Relaxed structures from a DFT study of interstitial W in HfZrO4 (P-1)

They can include metastable forms and reference structures, such as a clean host or a free molecule. Learned potentials proposed many of the starting structures, and made any amorphous part.

A periodic cell (Hf12O48WZr12, charge -2), relaxed in r2SCAN with forces of up to 0.33 eV/Å left:
73
Lattice="-6.0065 5.1987 -5.2178 -6.0416 -5.2094 -5.2139 -3.3502 0.0228 10.493" pbc="T T T"
O -8.529 -0.874 -7.021
Zr -10.267 0.198 -6.714
Hf -7.413 -2.425 -6.287
Hf -7.375 2.823 -6.345
O -9.158 1.808 -6.08
O -10.908 -1.277 -5.307
O -6.506 1.328 -5.237
O -6.298 -3.958 -5.077
O -11.395 1.267 -5.065
O -8.076 -1.752 -4.421
O -8.133 3.491 -4.42
Hf -9.806 -2.834 -4.154
Hf -4.741 -2.888 -4.074
Hf -9.828 2.408 -4.125
Zr -12.033 -0.24 -3.671
Zr -6.788 -0.191 -3.716
O -8.645 0.89 -3.446
O -10.45 -1.381 -2.713
O -5.354 3.825 -2.687
O -5.433 -1.543 -2.584
O -10.959 1.379 -2.479
O -5.88 1.384 -2.503
O -5.877 -3.929 -2.444
O -12.736 -0.89 -1.765
O -7.639 -0.87 -1.765
O -2.448 -0.816 -1.83
Zr -4.219 0.141 -1.788
O -7.66 4.305 -1.769
Zr -9.335 0.227 -1.539
Zr -14.461 0.207 -1.423
Hf -6.441 2.81 -1.057
Hf -6.467 -2.393 -1.014
O -8.147 -3.478 -0.758
O -8.166 1.743 -0.797
O -3.053 1.738 -0.8
O -10.031 -1.26 -0.106
O -4.899 -1.246 -0.059
O -10.494 1.263 0.085
O -5.4 1.314 0.148
O -12.43 -1.678 0.757
O -7.195 3.475 0.829
O -7.21 -1.698 0.875
Hf -8.888 -2.792 1.149
Hf -8.946 2.408 1.085
Zr -11.228 -0.228 1.481
Zr -5.999 -0.162 1.525
Zr -0.911 -0.237 1.55
O -7.745 -4.331 1.843
O -12.976 0.778 1.834
O -7.78 0.892 1.798
O -2.64 0.887 1.843
O -9.666 -1.351 2.484
O -4.49 -1.324 2.56
O -10.23 1.43 2.637
O -9.41 3.8 2.597
O -9.955 -3.813 2.836
O -4.966 1.343 2.773
O -6.882 -0.905 3.563
Zr -8.704 0.247 3.58
Zr -3.354 0.237 3.756
Hf -5.571 -2.379 4.206
Hf -5.54 2.815 4.186
O -7.282 -3.481 4.492
O -7.309 1.708 4.463
O -3.908 -1.294 5.149
O -9.05 -1.314 5.157
O -9.15 3.951 5.186
O -4.323 1.386 5.38
W -7.202 -0.119 5.632
O -6.239 -1.936 6.199
Hf -8.139 2.379 6.294
Zr -4.941 -0.135 6.816
O -6.566 1.239 7.109

A periodic cell (Hf12O48WZr12, charge -1, atomic moments summing to 0.9 μB), relaxed in r2SCAN with forces of up to 0.18 eV/Å left:
73
Lattice="-6.0065 5.1987 -5.2178 -6.0416 -5.2094 -5.2139 -3.3502 0.0228 10.493" pbc="T T T"
O -8.555 -0.892 -7.049
Zr -10.265 0.289 -6.835
Hf -7.401 -2.404 -6.352
Hf -7.083 2.834 -6.075
O -8.848 1.677 -5.956
O -10.93 -1.261 -5.28
O -6.395 -3.961 -5.171
O -11.346 1.322 -5.132
O -6.148 1.283 -5.014
O -8.136 -1.753 -4.418
O -8.057 3.475 -4.348
Hf -4.912 -2.763 -4.173
Hf -9.853 -2.811 -4.12
Hf -9.818 2.418 -4.121
Zr -12.027 -0.21 -3.679
Zr -6.995 -0.196 -3.699
O -8.673 0.925 -3.373
O -10.444 -1.349 -2.695
O -5.512 -1.268 -2.747
O -5.321 3.83 -2.649
O -6.024 -3.849 -2.529
O -10.978 1.39 -2.485
O -5.801 1.368 -2.441
O -2.462 -0.981 -1.763
O -7.691 -0.854 -1.75
O -12.683 -0.804 -1.696
O -7.637 4.334 -1.735
Zr -9.384 0.247 -1.464
Zr -4.253 0.191 -1.522
Zr -14.459 0.258 -1.443
Hf -6.473 -2.373 -1.087
Hf -6.448 2.833 -1.029
O -8.187 -3.448 -0.788
O -3.08 1.728 -0.827
O -8.179 1.757 -0.748
O -10.002 -1.267 -0.076
O -4.868 -1.275 -0.106
O -10.514 1.289 0.119
O -5.378 1.274 0.144
O -7.196 -1.734 0.832
O -12.244 -1.858 0.906
O -7.204 3.476 0.876
Hf -8.935 -2.816 1.113
Hf -8.958 2.423 1.151
Zr -6.039 -0.199 1.537
Zr -11.135 -0.233 1.559
Zr -0.871 -0.189 1.57
O -13.045 0.679 1.581
O -7.748 -4.309 1.819
O -7.787 0.865 1.825
O -2.669 0.865 1.805
O -9.537 -1.376 2.545
O -4.443 -1.346 2.516
W -12.096 2.333 2.508
O -10.079 -3.846 2.737
O -9.34 3.895 2.658
O -10.056 1.359 2.833
O -4.953 1.378 2.751
O -6.714 -0.821 3.474
Zr -3.349 0.241 3.728
Zr -8.447 0.228 3.758
Hf -5.6 -2.378 4.155
Hf -5.546 2.823 4.184
O -7.364 -3.343 4.407
O -7.281 1.781 4.468
O -9.238 -1.229 5.118
O -4.023 -1.291 5.162
O -4.434 1.26 5.347
O -8.951 4.011 5.296
O -6.489 -1.665 6.038
Hf -7.933 2.388 6.456
Zr -5.041 -0.27 6.844
O -6.826 0.819 7.099

A periodic cell (Hf12O48WZr12, charge -1, atomic moments summing to 2.5 μB), relaxed in r2SCAN with forces of up to 0.28 eV/Å left:
73
Lattice="-6.0065 5.1987 -5.2178 -6.0416 -5.2094 -5.2139 -3.3502 0.0228 10.493" pbc="T T T"
O -8.549 -0.851 -7.041
Zr -10.298 0.259 -6.808
Hf -7.418 -2.39 -6.372
Hf -7.094 2.792 -6.125
O -8.871 1.67 -5.927
O -10.938 -1.262 -5.27
O -6.41 -3.973 -5.197
O -11.362 1.314 -5.119
O -6.148 1.269 -5.018
O -8.117 -1.757 -4.411
O -8.04 3.439 -4.35
Hf -9.84 -2.808 -4.11
Hf -9.8 2.401 -4.111
Zr -12.031 -0.216 -3.669
Zr -6.969 -0.203 -3.686
O -8.661 0.896 -3.37
O -10.435 -1.354 -2.685
O -5.44 -1.295 -2.749
O -6.035 -3.846 -2.557
O -5.317 3.821 -2.647
O -10.962 1.374 -2.474
O -5.822 1.368 -2.442
O -7.659 -0.855 -1.751
O -2.456 -0.889 -1.698
O -12.693 -0.816 -1.707
O -7.629 4.337 -1.736
Zr -14.49 0.236 -1.472
Zr -9.373 0.236 -1.457
Zr -4.264 0.228 -1.5
Hf -6.456 -2.392 -1.087
Hf -6.458 2.832 -1.025
O -8.191 -3.445 -0.8
O -3.097 1.779 -0.836
O -8.189 1.756 -0.747
O -10.007 -1.26 -0.07
O -4.859 -1.277 -0.102
O -10.528 1.296 0.147
O -5.37 1.279 0.141
O -7.195 -1.742 0.826
O -12.26 -1.814 0.909
O -7.201 3.467 0.876
Hf -8.934 -2.814 1.106
Hf -8.949 2.412 1.165
Zr -6.019 -0.214 1.528
Zr -11.14 -0.201 1.571
Zr -0.876 -0.209 1.559
O -13.041 0.745 1.638
O -7.757 -4.32 1.807
O -2.676 0.846 1.786
O -7.734 0.868 1.818
O -9.555 -1.367 2.53
O -4.422 -1.359 2.523
W -12.302 2.5 2.609
O -9.346 3.877 2.644
O -10.08 -3.829 2.727
O -9.933 1.315 2.839
O -4.945 1.374 2.752
O -6.703 -0.853 3.445
Zr -3.351 0.235 3.731
Zr -8.412 0.216 3.764
Hf -5.582 -2.385 4.161
Hf -5.542 2.827 4.182
O -7.356 -3.378 4.398
O -7.272 1.78 4.474
O -9.234 -1.246 5.106
O -4.016 -1.293 5.167
O -4.443 1.269 5.343
O -8.968 3.993 5.277
O -6.494 -1.657 5.992
Hf -8.281 -2.771 6.229
Hf -7.945 2.398 6.446
Zr -5.061 -0.253 6.843
O -6.841 0.838 7.104

A periodic cell (Hf12O48WZr12, charge -1, atomic moments summing to 0.9 μB), relaxed in r2SCAN with forces of up to 0.32 eV/Å left:
73
Lattice="-6.0065 5.1987 -5.2178 -6.0416 -5.2094 -5.2139 -3.3502 0.0228 10.493" pbc="T T T"
O -8.518 -0.872 -7.017
Zr -10.266 0.196 -6.709
Hf -7.414 -2.429 -6.28
Hf -7.382 2.814 -6.332
O -9.147 1.797 -6.073
O -10.91 -1.281 -5.308
O -6.455 1.322 -5.24
O -6.295 -3.959 -5.082
O -11.395 1.268 -5.069
O -8.069 -1.754 -4.421
O -8.125 3.476 -4.414
Hf -4.748 -2.912 -4.07
Hf -9.811 -2.831 -4.15
Hf -9.827 2.401 -4.121
Zr -12.038 -0.236 -3.679
Zr -6.789 -0.198 -3.713
O -8.64 0.881 -3.448
O -10.45 -1.377 -2.713
O -5.352 3.835 -2.688
O -5.408 -1.536 -2.6
O -10.958 1.369 -2.479
O -5.868 1.388 -2.516
O -5.879 -3.926 -2.445
O -12.749 -0.896 -1.779
O -7.624 -0.867 -1.767
O -2.46 -0.816 -1.81
Zr -4.226 0.16 -1.76
O -7.662 4.306 -1.77
Zr -9.328 0.221 -1.544
Zr -14.461 0.209 -1.43
Hf -6.444 2.81 -1.06
Hf -6.464 -2.394 -1.02
O -8.164 -3.471 -0.76
O -8.171 1.746 -0.8
O -3.048 1.737 -0.795
O -10.03 -1.27 -0.105
O -4.899 -1.249 -0.063
O -10.495 1.259 0.087
O -5.397 1.309 0.137
O -12.433 -1.657 0.747
O -7.203 3.478 0.82
O -7.214 -1.706 0.878
Hf -8.901 -2.802 1.132
Hf -8.942 2.408 1.073
Zr -11.226 -0.226 1.485
Zr -5.993 -0.171 1.52
Zr -0.921 -0.232 1.547
O -7.753 -4.331 1.838
O -12.97 0.778 1.838
O -7.777 0.893 1.799
O -2.644 0.883 1.837
O -9.646 -1.35 2.492
O -4.491 -1.332 2.557
O -10.206 1.425 2.643
O -9.438 3.807 2.587
O -9.976 -3.827 2.824
O -4.963 1.345 2.771
O -6.854 -0.885 3.581
Zr -8.693 0.244 3.564
Zr -3.348 0.235 3.752
Hf -5.571 -2.406 4.199
Hf -5.529 2.84 4.17
O -7.283 -3.486 4.492
O -7.299 1.709 4.484
O -9.026 -1.309 5.177
O -3.958 -1.288 5.153
O -9.152 3.952 5.179
O -4.375 1.356 5.372
W -7.173 -0.077 5.616
O -6.267 -1.931 6.206
Hf -8.135 2.428 6.314
Zr -4.962 -0.158 6.849
O -6.583 1.27 7.124

A periodic cell (Hf12O48WZr12, charge +1, atomic moments summing to 0.9 μB), relaxed in r2SCAN with forces of up to 0.39 eV/Å left:
73
Lattice="-6.0065 5.1987 -5.2178 -6.0416 -5.2094 -5.2139 -3.3502 0.0228 10.493" pbc="T T T"
O -8.526 -0.865 -7.014
Zr -10.264 0.208 -6.714
Hf -7.382 -2.399 -6.303
Hf -7.402 2.828 -6.349
O -9.146 1.793 -6.065
O -10.915 -1.283 -5.306
O -6.452 1.358 -5.244
O -6.3 -3.98 -5.105
O -11.404 1.259 -5.061
O -8.06 -1.733 -4.417
O -8.15 3.501 -4.42
Hf -9.8 -2.777 -4.106
Hf -9.824 2.374 -4.124
Hf -4.804 2.43 -4.143
Zr -6.819 -0.161 -3.768
Zr -12.051 -0.25 -3.665
O -8.621 0.892 -3.43
O -4.992 -1.139 -3.027
O -10.437 -1.366 -2.694
O -5.382 3.895 -2.693
O -5.84 -3.722 -2.469
O -10.926 1.333 -2.474
O -5.801 1.396 -2.483
O -12.777 -0.955 -1.768
O -7.49 -0.885 -1.823
O -2.468 -0.772 -1.772
O -7.667 4.329 -1.774
Zr -9.305 0.193 -1.534
Zr -4.221 0.256 -1.464
Zr -14.481 0.184 -1.446
Hf -6.464 2.843 -1.062
Hf -6.517 -2.426 -0.972
O -8.148 1.715 -0.795
O -3.043 1.766 -0.78
O -8.186 -3.473 -0.735
O -10.033 -1.302 -0.111
O -4.93 -1.26 -0.136
O -10.482 1.239 0.073
O -5.351 1.291 0.161
O -12.422 -1.726 0.799
O -7.214 3.474 0.809
O -7.217 -1.722 0.919
Hf -8.951 2.404 1.062
Hf -8.929 -2.82 1.152
Zr -11.227 -0.234 1.482
Zr -6.012 -0.161 1.548
Zr -0.956 -0.22 1.52
O -7.76 -4.342 1.847
O -12.983 0.746 1.821
O -7.76 0.912 1.82
O -2.654 0.905 1.845
O -9.647 -1.341 2.474
O -4.52 -1.349 2.522
O -10.206 1.422 2.634
O -9.468 3.814 2.57
O -10.01 -3.825 2.805
O -4.974 1.347 2.785
Zr -8.699 0.251 3.555
O -6.819 -0.847 3.686
Zr -3.372 0.225 3.748
Hf -5.55 -2.448 4.166
Hf -5.55 2.804 4.2
O -7.272 -3.509 4.469
O -7.283 1.578 4.594
O -9.088 -1.341 5.073
O -3.988 -1.298 5.126
O -9.154 3.935 5.174
O -4.411 1.304 5.387
W -7.334 -0.202 5.702
O -6.229 -1.948 6.196
Hf -8.064 -2.931 6.356
Zr -4.977 -0.176 6.854
O -6.711 1.094 7.134

A periodic cell (Hf12O48WZr12, charge +4), relaxed in r2SCAN with forces of up to 0.66 eV/Å left:
73
Lattice="-6.0065 5.1987 -5.2178 -6.0416 -5.2094 -5.2139 -3.3502 0.0228 10.493" pbc="T T T"
O -8.58 -0.922 -7.067
Zr -10.299 0.15 -6.687
Hf -7.423 -2.418 -6.329
O -8.999 1.827 -6.291
Hf -7.132 2.835 -5.983
O -10.927 -1.288 -5.301
O -6.358 -3.922 -5.136
O -11.29 1.301 -5.088
O -6.165 1.284 -5.032
O -8.114 -1.751 -4.437
O -8.094 3.482 -4.333
Hf -4.947 -2.786 -4.239
Hf -9.837 -2.825 -4.122
Hf -9.847 2.468 -4.068
Zr -12.013 -0.197 -3.672
Zr -6.929 -0.222 -3.725
O -8.667 0.871 -3.531
O -5.334 -1.371 -2.744
O -10.453 -1.343 -2.713
O -5.293 3.858 -2.662
O -5.833 -3.859 -2.503
O -5.817 1.352 -2.47
O -10.924 1.375 -2.383
O -2.56 -1.035 -1.922
O -12.787 -0.875 -1.793
O -7.604 -0.866 -1.821
O -7.618 4.345 -1.749
Zr -9.294 0.172 -1.599
Zr -4.272 0.225 -1.515
Zr -14.438 0.279 -1.453
Hf -6.431 -2.377 -1.071
Hf -6.45 2.817 -1.078
O -8.135 -3.437 -0.778
O -3.05 1.682 -0.797
O -8.283 1.768 -0.79
O -4.849 -1.268 -0.097
O -10.014 -1.14 -0.107
O -5.395 1.289 0.125
O -10.736 1.583 0.569
O -12.328 -1.72 0.828
O -7.174 -1.694 0.808
O -7.175 3.512 0.81
Hf -8.845 -2.785 1.101
Hf -8.795 2.438 1.087
Zr -6.007 -0.175 1.539
Zr -11.088 -0.364 1.55
Zr -0.898 -0.166 1.601
O -7.743 -4.3 1.84
O -2.623 0.898 1.825
O -7.783 0.893 1.858
O -12.889 0.996 1.878
W -11.633 2.436 2.358
O -9.564 -1.392 2.53
O -4.45 -1.333 2.528
O -9.714 3.692 2.55
O -4.938 1.377 2.744
O -10.06 -3.884 2.768
O -10.133 1.257 2.886
O -6.738 -0.861 3.485
Zr -3.325 0.279 3.733
Zr -8.406 0.232 3.775
Hf -5.554 2.848 4.131
Hf -5.559 -2.336 4.161
O -7.316 -3.417 4.497
O -7.266 1.77 4.476
O -9.18 -1.253 5.128
O -4.053 -1.174 5.143
O -4.419 1.415 5.34
O -9.005 4.051 5.261
O -6.418 -1.625 6.128
Hf -7.967 2.43 6.422
Zr -5.073 -0.009 6.73
O -6.811 0.952 7.108

A periodic cell (Hf12O48WZr12), relaxed in r2SCAN with forces of up to 0.47 eV/Å left:
73
Lattice="-6.0065 5.1987 -5.2178 -6.0416 -5.2094 -5.2139 -3.3502 0.0228 10.493" pbc="T T T"
O -8.55 -0.874 -7.014
Zr -10.282 0.2 -6.712
Hf -7.412 2.832 -6.363
Hf -7.392 -2.393 -6.301
O -9.175 1.797 -6.072
O -10.928 -1.284 -5.299
O -6.523 1.376 -5.241
O -6.317 -3.991 -5.098
O -11.421 1.258 -5.056
O -8.075 -1.727 -4.413
O -8.178 3.513 -4.423
Hf -4.822 2.36 -4.154
Hf -9.802 -2.779 -4.096
Hf -9.841 2.377 -4.124
Zr -6.815 -0.145 -3.767
Zr -12.063 -0.25 -3.657
O -8.64 0.907 -3.421
O -5.025 -1.173 -2.999
O -10.452 -1.365 -2.692
O -5.399 3.87 -2.686
O -5.855 -3.742 -2.464
O -10.947 1.344 -2.467
O -5.826 1.379 -2.455
O -12.785 -0.95 -1.758
O -7.522 -0.89 -1.82
O -2.48 -0.769 -1.764
O -7.68 4.318 -1.771
Zr -9.324 0.201 -1.531
Zr -4.223 0.258 -1.463
Zr -14.506 0.177 -1.441
Hf -6.474 2.838 -1.052
Hf -6.523 -2.417 -0.986
O -8.157 1.708 -0.781
O -3.051 1.763 -0.761
O -8.175 -3.481 -0.729
O -10.043 -1.296 -0.112
O -4.945 -1.258 -0.13
O -10.496 1.238 0.078
O -5.358 1.293 0.176
O -12.43 -1.747 0.809
O -7.227 3.477 0.817
O -7.229 -1.715 0.907
Hf -8.976 2.406 1.077
Hf -8.932 -2.815 1.161
Zr -11.238 -0.245 1.482
Zr -0.957 -0.24 1.524
Zr -6.035 -0.161 1.562
O -13.002 0.729 1.822
O -7.771 0.922 1.83
O -7.766 -4.339 1.855
O -2.653 0.909 1.859
O -9.668 -1.339 2.47
O -4.527 -1.342 2.527
O -10.237 1.419 2.633
O -9.466 3.809 2.578
O -10.006 -3.809 2.818
O -4.982 1.345 2.794
Zr -8.711 0.252 3.584
O -6.849 -0.872 3.657
Zr -3.38 0.226 3.756
Hf -5.569 -2.428 4.181
Hf -5.571 2.793 4.213
O -7.285 -3.515 4.478
O -7.281 1.572 4.582
O -9.113 -1.349 5.07
O -3.979 -1.303 5.118
O -9.169 3.928 5.18
O -4.388 1.325 5.387
W -7.377 -0.24 5.736
O -6.229 -1.959 6.217
Hf -8.078 -2.944 6.358
Zr -5.008 -0.152 6.834
O -6.702 1.086 7.166

A periodic cell (Hf12O48WZr12, charge +6), relaxed in r2SCAN with forces of up to 0.44 eV/Å left:
73
Lattice="-6.0065 5.1987 -5.2178 -6.0416 -5.2094 -5.2139 -3.3502 0.0228 10.493" pbc="T T T"
O -8.542 -0.875 -7.021
Zr -10.28 0.216 -6.643
Hf -7.472 -2.441 -6.307
Hf -7.457 2.873 -6.277
O -9.058 1.7 -5.942
O -10.919 -1.296 -5.28
O -6.299 -3.963 -5.072
O -6.028 1.049 -5.04
O -11.411 1.26 -5.023
O -8.069 -1.785 -4.428
O -8.144 3.464 -4.389
Hf -4.82 -2.997 -4.074
Hf -9.866 -2.802 -4.097
Hf -9.863 2.375 -4.079
Hf -4.822 2.581 -4.042
Zr -12.05 -0.261 -3.634
Zr -7.085 -0.216 -3.641
O -8.683 0.889 -3.348
O -5.102 -1.053 -3.168
O -10.438 -1.394 -2.661
O -5.384 3.964 -2.665
O -5.759 1.433 -2.46
O -5.86 -3.698 -2.418
O -10.95 1.308 -2.435
O -2.51 -0.858 -1.825
O -7.698 4.32 -1.761
O -12.772 -0.974 -1.707
O -7.509 -0.885 -1.744
Zr -4.302 0.217 -1.458
Zr -14.414 0.19 -1.394
Zr -9.367 0.18 -1.431
Hf -6.479 2.845 -1.045
Hf -6.573 -2.48 -0.887
O -8.18 1.723 -0.773
O -3.083 1.717 -0.839
O -8.252 -3.491 -0.693
O -10.075 -1.321 -0.076
O -4.939 -1.291 -0.138
O -10.528 1.261 0.135
O -5.372 1.268 0.154
O -12.432 -1.817 0.835
O -7.212 3.476 0.831
O -7.242 -1.737 0.999
Hf -8.921 2.451 1.035
Hf -8.941 -2.846 1.161
Zr -11.333 -0.252 1.465
Zr -5.984 -0.169 1.517
Zr -1.021 -0.2 1.568
O -7.765 0.908 1.811
O -7.783 -4.357 1.909
O -12.961 0.861 1.891
O -2.692 0.896 1.855
O -9.705 -1.357 2.455
O -4.571 -1.362 2.553
O -9.459 3.833 2.615
O -10.243 1.467 2.685
O -10.04 -3.845 2.834
O -5 1.326 2.77
Zr -8.852 0.241 3.289
O -6.822 -0.791 3.812
Zr -3.396 0.199 3.755
Hf -5.53 -2.503 4.154
Hf -5.513 2.777 4.172
O -7.246 -3.496 4.575
O -7.253 1.437 4.603
O -8.996 -1.299 4.998
O -4.038 -1.309 5.193
O -9.171 3.876 5.206
O -4.489 1.239 5.416
W -7.487 -0.204 5.577
O -6.356 -1.599 6.102
Zr -4.811 -0.178 6.938
O -6.812 0.864 6.983

A periodic cell (Hf24O96WZr24, charge -2), relaxed in r2SCAN with forces of up to 0.14 eV/Å left:
145
Lattice="4.2063 -10.4216 -5.2528 -4.2767 -10.3946 5.2606 -6.9153 -0.0147 -10.4522" pbc="T T T"
Zr -3.612 -10.7 -14.176
O -2.538 -9.197 -12.946
O -4.379 -11.382 -12.308
O -4.318 -6.1 -12.253
Zr -0.918 -10.246 -11.986
Hf -3.155 -12.842 -11.533
Hf -3.171 -7.646 -11.516
O -4.903 -13.94 -11.244
O -4.901 -8.711 -11.248
O -6.647 -16.955 -10.568
O -6.764 -11.674 -10.579
O -1.585 -11.704 -10.588
O -6.718 -6.495 -10.551
O -6.688 -1.315 -10.565
O -2.061 -9.161 -10.353
W -4.802 -15.767 -10.077
O -3.977 -12.073 -9.746
O -3.927 -6.953 -9.64
Hf -5.728 -13.244 -9.429
Hf -0.505 -8.029 -9.412
Hf -5.598 -2.854 -9.37
Hf -5.68 -18.539 -9.306
Hf -5.648 -8.021 -9.346
Zr -2.746 -10.661 -8.965
Zr -2.68 -5.439 -8.982
Zr -7.722 -15.81 -8.943
Zr -2.523 -15.784 -8.916
Zr -7.871 -10.636 -8.921
Zr -7.852 -5.415 -8.909
O 0.688 -9.555 -8.706
O -4.463 -9.522 -8.652
O -4.449 -4.362 -8.666
O -4.158 -14.409 -8.612
O -1.14 -11.752 -7.999
O -1.104 -6.578 -7.976
O -6.302 -11.748 -7.944
O -6.304 -6.555 -7.918
O -6.24 -1.429 -7.935
O -6.388 -17.189 -7.822
O -6.816 -14.224 -7.741
O -1.51 -14.229 -7.723
O -1.618 -9.057 -7.745
O -6.767 -9.04 -7.703
O -6.77 -3.897 -7.7
O -3.461 -11.309 -7.056
O 1.688 -11.306 -7.067
O -3.366 -16.488 -7.042
Zr -5.149 -15.492 -7.012
O -8.596 -11.301 -7.005
O -3.405 -6.096 -7.033
O -8.674 -6.111 -6.911
Zr -5.182 -10.195 -6.752
Zr -0.045 -10.198 -6.793
Zr -5.128 -4.989 -6.729
Hf -2.27 -18.033 -6.344
Hf -7.393 -12.817 -6.3
Hf -2.315 -12.835 -6.346
Hf -7.383 -7.599 -6.252
Hf -2.247 -7.604 -6.331
O -4.019 -19.087 -6.063
O 1.167 -8.676 -6.08
O -3.877 -3.478 -6.058
O -9.142 -13.867 -6.013
O -3.992 -13.905 -6.032
O -9.106 -8.699 -5.991
O -3.947 -8.702 -6.04
O -0.72 -11.701 -5.389
O -0.658 -6.495 -5.363
O -5.859 -16.917 -5.307
O -0.717 -16.905 -5.35
O -5.835 -11.699 -5.338
O -5.711 -6.523 -5.328
O -1.182 -14.362 -5.171
O -6.364 -14.329 -5.116
O -6.284 -9.159 -5.111
O -1.135 -9.142 -5.131
O -1.139 -3.944 -5.125
O -6.105 -3.847 -5.114
O 2.083 -12.15 -4.482
O 2.172 -6.959 -4.47
O -3.045 -17.389 -4.444
O -8.156 -12.177 -4.391
O -3.023 -12.164 -4.436
O -2.963 -6.978 -4.419
O -2.935 -1.734 -4.44
O -8.057 -7.159 -4.268
Hf -4.755 -13.271 -4.193
Hf 0.346 -13.198 -4.213
Hf 0.452 -8.02 -4.164
Hf -4.715 -8.032 -4.142
Hf -4.63 -2.792 -4.13
Zr -1.897 -15.843 -3.777
Zr -6.951 -10.664 -3.694
Zr -1.835 -10.629 -3.739
Zr -1.782 -5.445 -3.722
O -3.611 -14.78 -3.457
O 1.525 -14.71 -3.476
O -3.508 -4.366 -3.454
O -8.725 -9.648 -3.409
O -3.559 -9.545 -3.443
O 1.592 -9.54 -3.446
O -0.326 -16.987 -2.773
O -0.244 -11.74 -2.769
O -5.359 -11.784 -2.733
O -5.208 -6.65 -2.664
O -0.194 -6.577 -2.746
O -0.892 -14.168 -2.634
O -0.765 -19.469 -2.498
O -5.88 -14.27 -2.505
O -5.885 -9.09 -2.497
O -0.725 -9.049 -2.501
O -0.705 -3.855 -2.512
O -2.553 -16.463 -1.797
O -7.655 -11.298 -1.765
O -2.559 -11.231 -1.819
O -2.473 -6.068 -1.778
Zr 0.608 -15.365 -1.68
Zr 0.91 -4.996 -1.557
Zr -4.295 -15.387 -1.514
Zr -4.284 -10.185 -1.521
Zr 0.844 -10.2 -1.535
Zr -4.223 -5.003 -1.502
Hf -1.405 -18.004 -1.075
Hf -6.465 -12.803 -1.087
Hf -1.418 -12.769 -1.127
Hf -1.345 -7.598 -1.078
Hf -1.333 -2.395 -1.103
O -3.175 -13.805 -0.852
O -3.082 -8.656 -0.797
O -3.055 -3.458 -0.825
O -4.926 -11.66 -0.104
O -0.537 -14.267 -0.015
O -0.328 -19.577 0.118
O -5.4 -9.12 0.126
O -0.296 -9.117 0.132
O -0.27 -3.937 0.127
O -2.169 -12.094 0.793
O -2.127 -6.926 0.84
Hf -3.831 -13.231 1.101
Hf -3.839 -8.016 1.095
Zr -6.049 -10.613 1.542
O -2.658 -14.711 1.799
O -2.674 -9.51 1.824
O -4.483 -11.761 2.522
Zr -3.387 -10.179 3.74
